amorphous Ga-Zn oxide (Ga:Zn = 1:2), Ga atom (bonded to 4 O at 1.82 to 1.92 Å), defect-free, quenched sample 3 / LAK on r²SCAN geometries (remark: such values missed their lab check; a learned potential made the glass) / C_Q(⁷¹Ga): 21.7 MHz
amorphous In-Ga-Zn oxide (In:Ga:Zn = 3:2:1), Ga atom (bonded to 4 O; 3.74 Å from the defect) at an O vacancy (charge 0; the missing O was bonded to 3 In; nearest metals In at 1.7 Å, In at 2.0 Å, In at 2.3 Å, Ga at 3.0 Å and Ga at 3.5 Å) / HSE06 on r²SCAN geometries (remark: such values missed their lab check; a learned potential made the glass) / C_Q(⁷¹Ga): -17.4 MHz
In-Ga-O in the amorphous phase (In:Ga at. ratio 2:1), Ga atom (bonded to 4 O; 3.19 Å from the defect) at interstitial H (charge -1; as H on metal; nearest metals In at 1.8 Å, In at 2.0 Å, In at 2.1 Å, Ga at 3.2 Å and In at 3.5 Å) / r2SCAN (remark: such values missed their lab check; a learned potential made the glass; usually not the lowest form at this charge) / C_Q(⁷¹Ga): 7.4 MHz / EFG tensor asymmetry: 0.58
amorphous In-Ga-Zn-O (In:Ga:Zn = 1:3:2), Ga atom (bonded to 4 O at 1.90 to 1.99 Å), defect-free, quenched sample 6 / LAK on r²SCAN geometries (remark: such values missed their lab check; a learned potential made the glass) / C_Q(⁷¹Ga): 23.0 MHz
In-Ga-O in the amorphous phase (In:Ga at. ratio 1:2), Ga atom (neighbours O at 1.81, 1.87, 1.92, 2.08 and 2.08 Å; nearest metal In at 3.06 Å; 2.73 Å from the defect) at interstitial H (charge +1; as a hydroxyl; nearest metals In at 2.5 Å, In at 2.5 Å, In at 2.7 Å, Ga at 2.7 Å and Ga at 2.7 Å) / r2SCAN (remark: such values missed their lab check; a learned potential made the glass) / C_Q(⁷¹Ga): 21.3 MHz / EFG tensor asymmetry: 0.88
non-crystalline Ga₂O₃, Ga atom (with a share of the trapped electrons; neighbours O at 1.87, 1.88 and 1.91 Å; nearest metal Ga at 2.40 Å; 3.31 Å from the defect) at interstitial H (charge -1; as a hydroxyl; nearest metals Ga at 2.3 Å, Ga at 2.3 Å, Ga at 2.4 Å, Ga at 2.5 Å and Ga at 2.9 Å) / HSE06 on r²SCAN geometries (remark: such values missed their lab check; a learned potential made the glass; metals trap two of the electrons; includes a lasting rearrangement of the glass) / C_Q(⁷¹Ga): -25.2 MHz / EFG tensor asymmetry: 0.35
Ga-Zn-O in the amorphous phase (Ga:Zn at. ratio 5:1), Ga atom (bonded to 5 O; 3.36 Å from the defect) at an O vacancy (charge +2; the missing O was bonded to 3 Ga; nearest metals Ga at 1.7 Å, Ga at 2.4 Å, Ga at 2.7 Å, Ga at 2.9 Å and Ga at 3.2 Å) / r2SCAN (remark: such values missed their lab check; a learned potential made the glass) / C_Q(⁷¹Ga): 21.5 MHz / EFG tensor asymmetry: 0.72
amorphous In-Ga oxide (In:Ga = 1:1), Ga atom (bonded to 5 O; 3.35 Å from the defect) at interstitial H (charge -1; as a hydroxyl; nearest metals In at 2.5 Å, In at 2.5 Å, In at 2.6 Å, In at 2.8 Å and Ga at 3.0 Å) / LAK on r²SCAN geometries (remark: such values missed their lab check; a learned potential made the glass; metals trap two of the electrons, and in HSE06 such forms are almost never as stable as charge +1; includes a lasting rearrangement of the glass) / C_Q(⁷¹Ga): -31.6 MHz